Relaxed structures from a DFT study of the ligand transfer O* + MoF6 → O-MoF5* + F*, which hands F to a top In atom (originally bonded to 5 O) on bare bixbyite In2O3(111)

They can include metastable forms and reference structures, such as a clean host or a free molecule. Learned potentials proposed many of the starting structures, and made any amorphous part.

A slab (F6In48MoO72), relaxed in r2SCAN+rVV10 with the first 40 atoms held:
127
Lattice="14.3236 0 0 -7.1618 12.4046 0 0 0 25" pbc="T T F"
O -0.072 6.263 6
O 1.769 9.211 6
O -1.705 9.331 6
O 3.417 6.011 6.369
O -3.668 6.436 6.37
O 0.243 12.359 6.369
O 10.505 0.03 6.508
O 8.788 2.981 6.468
O 1.933 3.287 6.508
O 5.347 3.3 6.468
O 7.343 6.12 6.468
O 9.039 9.083 6.508
In -0.003 8.268 6.784
In 6.966 1.944 6.857
In 9.152 5.06 6.857
In 5.36 5.396 6.857
In -1.804 5.543 6.966
In 3.259 8.071 6.965
In -1.463 11.191 6.966
In 10.611 2.016 7.104
In 3.6 2.203 7.105
In 1.517 5.307 7.093
In 7.267 8.181 7.105
In -3.327 8.433 7.094
In 1.802 11.065 7.093
In 0.326 2.225 7.333
In -5.4 11.005 7.333
In 5.066 11.575 7.333
O 1.904 0.682 7.372
O 12.775 1.308 7.37
O 6.798 10.41 7.373
O 5.116 0.781 7.595
O 11.085 4.04 7.595
O 5.277 7.579 7.595
O -0.346 4.232 7.854
O 3.665 9.989 7.854
O -3.326 10.585 7.854
O 1.596 7.308 8.069
O -1.633 7.364 8.07
O 0.03 10.133 8.069
O 8.804 5.15 8.949
O 7.211 2.204 8.959
O 5.439 5.045 8.965
O 10.514 1.817 9.229
O 3.483 2.381 9.24
O 7.486 8.216 9.23
O 1.93 4.855 9.384
O -3.918 8.3 9.357
O 1.977 11.642 9.362
O 0.313 1.986 9.486
O -5.598 11.172 9.483
O 5.273 11.677 9.459
In 10.52 3.992 9.75
In 5.35 1.292 9.759
In 12.574 1.358 9.817
In 5.589 7.118 9.764
In 6.845 10.224 9.821
In 2.051 0.857 9.887
In -0.01 4.145 9.974
In 7.154 4.137 9.973
In -3.587 10.336 9.963
In 3.574 10.334 9.972
In 1.735 6.903 10.119
In -2.056 7.446 10.113
In 0.307 10.453 10.114
In 8.716 1.144 10.184
In 3.79 4.262 10.225
In 8.968 6.981 10.17
O -0.319 6.294 10.482
O 1.869 8.988 10.484
O -1.575 9.536 10.474
O -1.941 3.406 10.568
O 5.175 9.024 10.577
O -3.254 12.37 10.594
O 6.828 0.061 10.694
O 10.841 5.89 10.705
O 3.785 6.429 10.738
O 5.52 3.109 11.023
O 8.865 3.22 10.978
O 7.115 6.081 10.959
O 12.699 0.955 11.856
O 7.109 10.587 11.861
O 1.791 1.056 11.991
O 0.311 4.09 12.094
O -3.852 10.058 12.085
O 3.479 10.687 12.084
O 9.038 0.685 12.33
O 9.192 7.506 12.332
O 3.295 4.122 12.404
In -0.358 6.068 12.626
O 1.537 6.947 12.585
O -1.924 7.594 12.575
In 2.083 9.101 12.621
In -1.758 9.663 12.606
O 0.353 10.264 12.576
In 7.056 0.095 12.823
In -1.588 2.978 12.826
In 10.696 6.078 12.837
In -3.862 12.145 12.832
In 3.662 6.248 12.874
In 5.333 9.622 12.855
In 11.042 0.197 12.978
In 8.586 9.493 12.961
In 1.688 2.873 13.111
In 8.95 2.886 13.083
In 5.276 3.36 13.147
In 7.37 6.385 13.062
In 14.289 0.027 13.18
O 6.982 2.151 13.435
O -1.972 4.993 13.426
O 5.545 5.431 13.377
O 3.795 8.249 13.439
O -1.893 11.605 13.366
O 8.951 4.985 13.453
O 10.872 2.258 13.569
O 6.905 8.359 13.569
O 3.833 1.677 13.91
O -0.049 2.009 13.912
O -5.503 11.351 13.91
O 5.365 11.469 13.945
F 2.445 3.406 15.026
F 4.88 3.4 15.27
Mo 3.692 1.823 15.748
F -3.396 12.354 15.728
F 1.953 1.321 16.081
F 5.324 1.433 16.519
F 3.469 2.875 17.246

A slab (F6In48MoO72), relaxed in r2SCAN+rVV10 with the first 40 atoms held:
127
Lattice="14.3236 0 0 -7.1618 12.4046 0 0 0 25" pbc="T T F"
O -0.072 6.263 6
O 1.769 9.211 6
O -1.705 9.331 6
O 3.417 6.011 6.369
O -3.668 6.436 6.37
O 0.243 12.359 6.369
O 10.505 0.03 6.508
O 8.788 2.981 6.468
O 1.933 3.287 6.508
O 5.347 3.3 6.468
O 7.343 6.12 6.468
O 9.039 9.083 6.508
In -0.003 8.268 6.784
In 6.966 1.944 6.857
In 9.152 5.06 6.857
In 5.36 5.396 6.857
In -1.804 5.543 6.966
In 3.259 8.071 6.965
In -1.463 11.191 6.966
In 10.611 2.016 7.104
In 3.6 2.203 7.105
In 1.517 5.307 7.093
In 7.267 8.181 7.105
In -3.327 8.433 7.094
In 1.802 11.065 7.093
In 0.326 2.225 7.333
In -5.4 11.005 7.333
In 5.066 11.575 7.333
O 1.904 0.682 7.372
O 12.775 1.308 7.37
O 6.798 10.41 7.373
O 5.116 0.781 7.595
O 11.085 4.04 7.595
O 5.277 7.579 7.595
O -0.346 4.232 7.854
O 3.665 9.989 7.854
O -3.326 10.585 7.854
O 1.596 7.308 8.069
O -1.633 7.364 8.07
O 0.03 10.133 8.069
O 8.805 5.149 8.948
O 7.213 2.201 8.96
O 5.438 5.045 8.965
O 10.513 1.815 9.229
O 3.481 2.381 9.239
O 7.486 8.217 9.23
O 1.931 4.855 9.384
O -3.916 8.297 9.352
O 1.975 11.643 9.365
O 0.31 1.986 9.483
O -5.598 11.172 9.482
O 5.273 11.675 9.459
In 10.522 3.992 9.748
In 5.352 1.294 9.758
In 12.572 1.356 9.816
In 5.589 7.116 9.765
In 6.845 10.224 9.823
In 2.047 0.859 9.879
In -0.004 4.143 9.978
In 7.155 4.136 9.971
In -3.587 10.332 9.956
In 3.573 10.333 9.974
In 1.736 6.904 10.12
In -2.053 7.444 10.114
In 0.306 10.457 10.116
In 8.715 1.143 10.193
In 3.787 4.261 10.23
In 8.969 6.98 10.166
O -0.316 6.291 10.482
O 1.866 8.99 10.488
O -1.573 9.536 10.474
O -1.938 3.406 10.568
O 5.175 9.023 10.578
O -3.256 12.371 10.589
O 6.822 0.061 10.707
O 10.843 5.89 10.703
O 3.784 6.427 10.741
O 5.517 3.11 11.017
O 8.868 3.221 10.976
O 7.118 6.08 10.956
O 12.698 0.95 11.853
O 7.112 10.588 11.863
O 1.778 1.058 11.985
O 0.322 4.085 12.099
O -3.849 10.056 12.071
O 3.48 10.685 12.086
O 9.034 0.679 12.338
O 9.195 7.506 12.328
O 3.294 4.116 12.414
In -0.353 6.062 12.626
O 1.538 6.949 12.587
O -1.921 7.594 12.574
In 2.081 9.103 12.625
In -1.759 9.664 12.607
O 0.348 10.269 12.586
In 7.044 0.1 12.841
In -1.589 2.978 12.817
In 10.701 6.08 12.835
In -3.865 12.155 12.789
In 3.661 6.245 12.877
In 5.334 9.62 12.856
In 11.044 0.196 12.978
In 8.591 9.49 12.956
In 1.692 2.86 13.143
In 8.958 2.889 13.08
In 5.28 3.355 13.145
In 7.373 6.384 13.059
In 14.296 0.025 13.184
O 6.992 2.165 13.413
O -1.97 4.992 13.424
O 5.55 5.43 13.363
O 3.795 8.248 13.441
O -1.912 11.602 13.391
O 8.957 4.988 13.453
O 10.874 2.257 13.568
O 6.908 8.357 13.568
O 3.843 1.68 13.903
O -0.065 2.01 13.91
O -5.479 11.34 13.901
O 5.37 11.468 13.946
F 2.443 3.452 15.057
F 4.857 3.5 15.28
F 2.037 1.158 15.534
F 5.485 1.281 15.786
Mo 3.728 1.893 15.751
F 3.696 0.473 16.942
F 3.514 2.967 17.22

A slab (F6In48MoO72), relaxed in r2SCAN+rVV10 with the first 40 atoms held:
127
Lattice="14.3236 0 0 -7.1618 12.4046 0 0 0 25" pbc="T T F"
O -0.072 6.263 6
O 1.769 9.211 6
O -1.705 9.331 6
O 3.417 6.011 6.369
O -3.668 6.436 6.37
O 0.243 12.359 6.369
O 10.505 0.03 6.508
O 8.788 2.981 6.468
O 1.933 3.287 6.508
O 5.347 3.3 6.468
O 7.343 6.12 6.468
O 9.039 9.083 6.508
In -0.003 8.268 6.784
In 6.966 1.944 6.857
In 9.152 5.06 6.857
In 5.36 5.396 6.857
In -1.804 5.543 6.966
In 3.259 8.071 6.965
In -1.463 11.191 6.966
In 10.611 2.016 7.104
In 3.6 2.203 7.105
In 1.517 5.307 7.093
In 7.267 8.181 7.105
In -3.327 8.433 7.094
In 1.802 11.065 7.093
In 0.326 2.225 7.333
In -5.4 11.005 7.333
In 5.066 11.575 7.333
O 1.904 0.682 7.372
O 12.775 1.308 7.37
O 6.798 10.41 7.373
O 5.116 0.781 7.595
O 11.085 4.04 7.595
O 5.277 7.579 7.595
O -0.346 4.232 7.854
O 3.665 9.989 7.854
O -3.326 10.585 7.854
O 1.596 7.308 8.069
O -1.633 7.364 8.07
O 0.03 10.133 8.069
O 8.81 5.141 8.945
O 7.215 2.201 8.957
O 5.436 5.046 8.97
O 10.508 1.814 9.227
O 3.49 2.386 9.237
O 7.487 8.23 9.229
O 1.927 4.859 9.372
O -3.908 8.295 9.351
O 1.972 11.645 9.362
O 0.316 1.98 9.492
O -5.595 11.177 9.488
O 5.27 11.675 9.458
In 10.519 3.99 9.749
In 5.355 1.298 9.754
In 12.57 1.356 9.813
In 5.578 7.119 9.781
In 6.845 10.229 9.823
In 2.064 0.867 9.871
In -3.585 10.322 9.948
In -0.011 4.15 9.973
In 7.152 4.139 9.975
In 3.566 10.333 9.976
In 1.744 6.904 10.131
In -2.044 7.439 10.118
In 0.3 10.457 10.106
In 8.713 1.146 10.186
In 3.787 4.277 10.23
In 8.974 6.981 10.153
O -0.314 6.293 10.495
O 1.845 9 10.499
O -1.573 9.536 10.489
O -1.945 3.398 10.56
O 5.177 9.036 10.587
O -3.245 12.35 10.566
O 6.821 0.053 10.701
O 10.845 5.892 10.701
O 3.777 6.445 10.765
O 7.144 6.095 10.927
O 5.533 3.089 11.025
O 8.86 3.218 10.983
O 12.683 0.937 11.849
O 7.12 10.591 11.87
O 1.885 1.092 12.002
O 0.285 4.073 12.083
O -3.853 10.041 12.076
O 3.451 10.688 12.085
O 9.018 0.694 12.34
O 3.279 4.121 12.335
O 9.204 7.508 12.33
O 1.52 6.958 12.592
O -1.924 7.597 12.594
In 2.063 9.097 12.637
In -1.765 9.671 12.62
O 0.32 10.282 12.641
In -0.35 6.054 12.65
In 7.04 0.098 12.825
In -1.592 2.964 12.823
In 10.708 6.076 12.835
In -3.891 12.105 12.756
In 5.314 9.6 12.854
In 11.03 0.189 12.977
In 3.629 6.216 12.965
In 7.397 6.385 13.037
In 8.581 9.48 12.967
In 1.672 2.895 13.124
In 8.942 2.883 13.086
In 5.286 3.39 13.148
O 5.594 5.428 13.225
In 7.104 12.4 13.189
O -1.973 4.98 13.426
O 8.966 4.979 13.448
O 3.782 8.25 13.443
O -1.957 11.668 13.394
O 6.952 2.143 13.46
O 10.865 2.246 13.57
O 6.906 8.353 13.566
O -0.056 1.956 13.883
O -5.484 11.351 13.917
O 5.347 11.445 13.944
O 3.586 2.456 14.355
F 1.643 3.928 15.004
F 3.593 5.196 14.992
F 5.331 3.693 15.5
Mo 3.441 3.422 15.918
F 2.273 2.093 16.442
F 2.691 4.567 17.162
F 4.365 2.699 17.336

A slab (F6In48MoO72), relaxed in r2SCAN+rVV10 with the first 40 atoms held:
127
Lattice="14.3236 0 0 -7.1618 12.4046 0 0 0 25" pbc="T T F"
O -0.072 6.263 6
O 1.769 9.211 6
O -1.705 9.331 6
O 3.417 6.011 6.369
O -3.668 6.436 6.37
O 0.243 12.359 6.369
O 10.505 0.03 6.508
O 8.788 2.981 6.468
O 1.933 3.287 6.508
O 5.347 3.3 6.468
O 7.343 6.12 6.468
O 9.039 9.083 6.508
In -0.003 8.268 6.784
In 6.966 1.944 6.857
In 9.152 5.06 6.857
In 5.36 5.396 6.857
In -1.804 5.543 6.966
In 3.259 8.071 6.965
In -1.463 11.191 6.966
In 10.611 2.016 7.104
In 3.6 2.203 7.105
In 1.517 5.307 7.093
In 7.267 8.181 7.105
In -3.327 8.433 7.094
In 1.802 11.065 7.093
In 0.326 2.225 7.333
In -5.4 11.005 7.333
In 5.066 11.575 7.333
O 1.904 0.682 7.372
O 12.775 1.308 7.37
O 6.798 10.41 7.373
O 5.116 0.781 7.595
O 11.085 4.04 7.595
O 5.277 7.579 7.595
O -0.346 4.232 7.854
O 3.665 9.989 7.854
O -3.326 10.585 7.854
O 1.596 7.308 8.069
O -1.633 7.364 8.07
O 0.03 10.133 8.069
O 8.803 5.151 8.949
O 7.216 2.197 8.954
O 5.444 5.047 8.958
O 10.51 1.815 9.23
O 3.481 2.381 9.24
O 7.485 8.207 9.234
O 1.929 4.863 9.383
O -3.914 8.291 9.358
O 1.969 11.654 9.357
O 0.315 1.987 9.481
O -5.595 11.161 9.48
O 5.281 11.682 9.46
In 5.351 1.284 9.742
In 12.577 1.361 9.816
In 10.522 3.989 9.75
In 5.584 7.119 9.772
In 6.848 10.22 9.82
In 2.048 0.848 9.856
In 7.161 4.14 9.95
In -0.016 4.155 9.978
In -3.581 10.319 9.959
In 3.573 10.346 9.966
In 1.734 6.908 10.145
In -2.045 7.428 10.122
In 0.305 10.453 10.112
In 8.712 1.146 10.189
In 3.785 4.277 10.211
In 8.966 6.979 10.177
O -0.328 6.275 10.502
O 1.878 9.012 10.461
O -1.571 9.527 10.483
O -1.943 3.395 10.56
O 5.178 9.036 10.572
O -3.253 12.363 10.581
O 6.818 0.062 10.706
O 10.83 5.887 10.697
O 3.812 6.409 10.766
O 5.528 3.106 10.978
O 8.857 3.219 10.984
O 7.104 6.069 10.975
O 12.713 0.956 11.861
O 7.133 10.571 11.867
O 1.761 1.011 11.961
O 0.319 4.058 12.088
O -3.846 10.046 12.079
O 3.476 10.715 12.071
O 9.192 7.49 12.34
O 9.014 0.701 12.353
O 3.301 4.109 12.414
O 1.561 6.973 12.467
O -1.913 7.578 12.601
In 2.091 9.106 12.602
In -1.754 9.645 12.619
O 0.349 10.27 12.581
In -0.325 6.047 12.692
In 7.041 0.08 12.832
In -1.568 2.962 12.83
In 10.699 6.066 12.831
In 5.343 9.621 12.842
In -3.855 12.144 12.781
In 3.656 6.248 12.936
In 11.047 0.196 12.979
In 8.602 9.477 12.974
In 1.714 2.83 13.065
In 8.954 2.878 13.087
In 5.278 3.321 13.054
In 7.361 6.355 13.076
In 14.304 0.007 13.166
O -2 4.953 13.375
O 3.819 8.278 13.396
O -1.914 11.598 13.409
O 6.954 2.15 13.489
O 8.946 4.968 13.466
O 5.554 5.345 13.469
F 3.852 1.764 13.635
O 10.878 2.239 13.58
O 6.912 8.338 13.571
O -0.005 1.982 13.928
O -5.461 11.351 13.924
O 5.381 11.463 13.939
F 0.397 5.67 14.816
O 2.003 3.698 15.126
F 3.033 5.992 15.059
Mo 1.697 5.055 16.139
F 1.423 6.802 16.773
F 0.334 4.391 17.146
F 2.956 4.736 17.417

A slab (F6In48MoO72), relaxed in r2SCAN+rVV10 with the first 40 atoms held:
127
Lattice="14.3236 0 0 -7.1618 12.4046 0 0 0 25" pbc="T T F"
O -0.072 6.263 6
O 1.769 9.211 6
O -1.705 9.331 6
O 3.417 6.011 6.369
O -3.668 6.436 6.37
O 0.243 12.359 6.369
O 10.505 0.03 6.508
O 8.788 2.981 6.468
O 1.933 3.287 6.508
O 5.347 3.3 6.468
O 7.343 6.12 6.468
O 9.039 9.083 6.508
In -0.003 8.268 6.784
In 6.966 1.944 6.857
In 9.152 5.06 6.857
In 5.36 5.396 6.857
In -1.804 5.543 6.966
In 3.259 8.071 6.965
In -1.463 11.191 6.966
In 10.611 2.016 7.104
In 3.6 2.203 7.105
In 1.517 5.307 7.093
In 7.267 8.181 7.105
In -3.327 8.433 7.094
In 1.802 11.065 7.093
In 0.326 2.225 7.333
In -5.4 11.005 7.333
In 5.066 11.575 7.333
O 1.904 0.682 7.372
O 12.775 1.308 7.37
O 6.798 10.41 7.373
O 5.116 0.781 7.595
O 11.085 4.04 7.595
O 5.277 7.579 7.595
O -0.346 4.232 7.854
O 3.665 9.989 7.854
O -3.326 10.585 7.854
O 1.596 7.308 8.069
O -1.633 7.364 8.07
O 0.03 10.133 8.069
O 8.804 5.15 8.949
O 7.216 2.198 8.954
O 5.44 5.049 8.96
O 10.511 1.815 9.231
O 3.481 2.381 9.241
O 7.483 8.206 9.235
O 1.931 4.864 9.382
O -3.914 8.29 9.357
O 1.969 11.655 9.357
O 0.315 1.986 9.479
O -5.595 11.158 9.479
O 5.282 11.683 9.461
In 5.351 1.285 9.743
In 12.578 1.362 9.818
In 10.522 3.989 9.75
In 5.578 7.116 9.779
In 6.848 10.218 9.821
In 2.049 0.845 9.853
In 7.16 4.141 9.951
In -0.016 4.155 9.972
In -3.581 10.318 9.957
In 3.574 10.348 9.965
In 1.738 6.908 10.147
In -2.045 7.428 10.12
In 0.306 10.454 10.112
In 8.712 1.147 10.189
In 3.784 4.277 10.219
In 8.965 6.979 10.177
O -0.328 6.275 10.498
O 1.88 9.012 10.459
O -1.57 9.524 10.483
O -1.944 3.396 10.56
O 5.177 9.036 10.572
O -3.252 12.36 10.58
O 6.819 0.064 10.706
O 10.832 5.888 10.698
O 3.807 6.405 10.789
O 5.529 3.106 10.979
O 8.857 3.219 10.984
O 7.106 6.069 10.974
O 12.722 0.961 11.866
O 7.132 10.571 11.868
O 1.755 1 11.956
O 0.319 4.054 12.075
O -3.845 10.042 12.077
O 3.481 10.72 12.069
O 9.193 7.489 12.339
O 9.018 0.702 12.353
O 3.295 4.095 12.416
O 1.544 6.983 12.476
O -1.91 7.578 12.608
In 2.094 9.11 12.599
In -1.751 9.644 12.617
O 0.352 10.273 12.578
In -0.322 6.042 12.681
In 7.041 0.082 12.832
In -1.56 2.966 12.831
In 10.702 6.067 12.831
In 5.342 9.621 12.845
In -3.852 12.138 12.777
In 11.052 0.2 12.977
In 1.719 2.826 13.047
In 3.64 6.241 12.975
In 8.601 9.476 12.972
In 8.957 2.878 13.086
In 5.279 3.319 13.058
In 7.36 6.353 13.075
In 14.31 0.009 13.167
O -1.991 4.96 13.383
O 3.814 8.284 13.403
O -1.91 11.591 13.41
O 6.959 2.149 13.491
O 8.952 4.969 13.467
O 5.558 5.341 13.461
F 3.871 1.743 13.607
O 10.885 2.244 13.579
O 6.912 8.337 13.571
O 0.015 1.995 13.932
O -5.458 11.348 13.925
O 5.386 11.468 13.94
F 0.486 5.377 14.779
F 2.989 5.893 14.995
F 2.222 3.483 15.16
Mo 1.655 4.973 16.264
F 1.318 6.654 16.908
O 0.519 4.105 17.107
F 3.11 4.693 17.334

A slab (F6In48MoO72), relaxed in r2SCAN+rVV10 with the first 40 atoms held:
127
Lattice="14.3236 0 0 -7.1618 12.4046 0 0 0 25" pbc="T T F"
O -0.072 6.263 6
O 1.769 9.211 6
O -1.705 9.331 6
O 3.417 6.011 6.369
O -3.668 6.436 6.37
O 0.243 12.359 6.369
O 10.505 0.03 6.508
O 8.788 2.981 6.468
O 1.933 3.287 6.508
O 5.347 3.3 6.468
O 7.343 6.12 6.468
O 9.039 9.083 6.508
In -0.003 8.268 6.784
In 6.966 1.944 6.857
In 9.152 5.06 6.857
In 5.36 5.396 6.857
In -1.804 5.543 6.966
In 3.259 8.071 6.965
In -1.463 11.191 6.966
In 10.611 2.016 7.104
In 3.6 2.203 7.105
In 1.517 5.307 7.093
In 7.267 8.181 7.105
In -3.327 8.433 7.094
In 1.802 11.065 7.093
In 0.326 2.225 7.333
In -5.4 11.005 7.333
In 5.066 11.575 7.333
O 1.904 0.682 7.372
O 12.775 1.308 7.37
O 6.798 10.41 7.373
O 5.116 0.781 7.595
O 11.085 4.04 7.595
O 5.277 7.579 7.595
O -0.346 4.232 7.854
O 3.665 9.989 7.854
O -3.326 10.585 7.854
O 1.596 7.308 8.069
O -1.633 7.364 8.07
O 0.03 10.133 8.069
O 8.803 5.15 8.949
O 7.216 2.197 8.954
O 5.444 5.047 8.958
O 10.51 1.815 9.23
O 3.481 2.381 9.24
O 7.485 8.207 9.234
O 1.929 4.863 9.383
O -3.914 8.291 9.358
O 1.969 11.655 9.357
O 0.315 1.987 9.481
O -5.595 11.161 9.48
O 5.281 11.682 9.46
In 5.351 1.283 9.742
In 12.577 1.361 9.816
In 10.522 3.989 9.75
In 5.584 7.119 9.772
In 6.848 10.22 9.82
In 2.048 0.848 9.857
In 7.161 4.14 9.95
In -0.016 4.155 9.978
In -3.581 10.319 9.959
In 3.573 10.346 9.966
In 1.734 6.908 10.144
In -2.045 7.429 10.122
In 0.305 10.453 10.112
In 8.712 1.145 10.189
In 3.785 4.276 10.211
In 8.966 6.979 10.177
O -0.328 6.275 10.502
O 1.878 9.012 10.46
O -1.571 9.527 10.483
O -1.943 3.395 10.56
O 5.178 9.036 10.572
O -3.253 12.363 10.582
O 6.818 0.062 10.706
O 10.83 5.887 10.697
O 3.812 6.409 10.767
O 5.527 3.106 10.978
O 8.857 3.218 10.984
O 7.104 6.069 10.975
O 12.714 0.956 11.862
O 7.133 10.571 11.867
O 1.761 1.011 11.961
O 0.319 4.058 12.088
O -3.846 10.046 12.079
O 3.476 10.715 12.071
O 9.192 7.49 12.34
O 9.014 0.7 12.353
O 3.301 4.109 12.414
O 1.561 6.973 12.467
O -1.913 7.579 12.6
In 2.091 9.106 12.601
In -1.754 9.645 12.619
O 0.35 10.27 12.58
In -0.325 6.047 12.692
In 7.041 0.08 12.832
In -1.568 2.963 12.829
In 10.699 6.066 12.831
In 5.343 9.621 12.843
In -3.854 12.144 12.781
In 3.656 6.248 12.936
In 11.048 0.196 12.979
In 8.602 9.477 12.974
In 1.714 2.831 13.065
In 8.954 2.877 13.087
In 5.278 3.32 13.055
In 7.361 6.355 13.076
In 14.305 0.007 13.165
O -2 4.954 13.375
O 3.819 8.278 13.396
O -1.913 11.597 13.409
O 6.955 2.15 13.489
O 8.946 4.968 13.467
O 5.554 5.345 13.47
F 3.853 1.764 13.635
O 10.879 2.239 13.579
O 6.912 8.338 13.571
O -0.004 1.982 13.929
O -5.461 11.351 13.924
O 5.382 11.463 13.939
F 0.395 5.67 14.817
O 2.006 3.7 15.126
F 3.03 5.996 15.059
Mo 1.696 5.056 16.139
F 1.417 6.802 16.775
F 0.336 4.389 17.148
F 2.958 4.743 17.416
